Simulation summary

AlCrO3 (R3c), (01-12) surface by r2SCAN meta-GGA → surface energy 1.75 J/m²
(001)-oriented Ag2 S1 Se1 surface (I-42d) by r2SCAN meta-GGA → surface energy 0.11 J/m²
(102)-oriented O2 P6 Sr11 surface (P-4m2) by r2SCAN meta-GGA (remark: perhaps lowered by a distortion) → surface energy 0.72 J/m²
(10-12)-oriented Al1 Lu2 Re3 surface (P6_3/mmc) by r2SCAN meta-GGA → surface energy 2.33 J/m²
GdHfO2N (Pnma), (100) surface by r2SCAN meta-GGA → surface energy 1.38 J/m²
(11-20)-oriented magnesium monoxide surface (P6_3/mmc) by r2SCAN meta-GGA → surface energy 2.29 J/m²; vs experiment: MgO (Fm-3m): mean surface energy = 1 J/m² (298 K)
(0001)-oriented N4 Na1 Ta3 surface (P6_3/mmc) by r2SCAN meta-GGA → surface energy 0.86 J/m²
(11-1)-oriented Cu2 O4 Y1 surface (C2/c) by r²SCAN+U+rVV10 → surface energy 1.85 J/m²
(116)-oriented Al2 Ti1 surface (I4_1/amd) by r2SCAN meta-GGA → surface energy 1.63 J/m²
Fe3Ni (Cmmm), (111) surface by r2SCAN meta-GGA → surface energy 2.55 J/m²
(101)-oriented Ir7 Ta1 surface (P4/mmm) by r2SCAN meta-GGA → surface energy 3.40 J/m²
(01-15)-oriented cuprous nitrate surface (R-3c) by r2SCAN meta-GGA (remark: perhaps lowered by a distortion) → surface energy 0.42 J/m²